Calculated properties

PBEsol gives Zn3S2Se in P63mc, hexagonal (P = 4 GPa) a lattice parameter a of 3.783 Å, a lattice constant c of 18.69 Å, a ρ_calc of 4.862 g/cc, a mean NN distance of 2.302 Å, a distance from sulfur to the closest atom in its first coordination shell of 2.279 Å and a maximum first-shell bond length around sulfur of 2.304 Å.